Computed values

Substitutional lutetium on the strontium site in Ruddlesden-Popper Sr₂TiO₄ (1-in-10 replacement) was studied in DSH, where its calculated HOMO-LUMO energy gap ΔE_HL equals 0.000 eV.
Substitutional boron on the tin site in Ca₂SnO₄ (space group Pbam, no. 55) (1-in-4 replacement) was studied in DD-RSH-CAM, where its calculated HOMO-LUMO energy gap ΔE_HL equals 3.972 eV, its total spin moment per cell equals 1 μ_B and its largest single-site spin moment (m_max) equals 0.626 μ_B.
A neutral Ni vacancy in Ti2PtNiGe2 (space group P-4m2) (24-atom cell) was studied in optPBE-vdW, where its calculated HOMO-LUMO energy gap ΔE_HL equals 0.103 eV.
Within DFT (LDA), substitutional indium on the tin site (4-fold site) in Ru₃Sn₇ (space group Im3̄m, no. 229) (doped with 7.14% indium) is found to have a calculated HOMO-LUMO energy gap ΔE_HL of 0.000 eV.